Rh2Si in Pnma (Co2Si-type structure, axes b < a < c, in tension along [100], other stresses relaxed) was studied in r2SCAN, where its initial modulus of elasticity equals 94 GPa.
Within r2SCAN+rVV10, Sb2Te3 in R-3m (tetradymite structure, uniaxial tension along [10-10], other stresses relaxed) is found to have an initial modulus of elasticity of 57 GPa.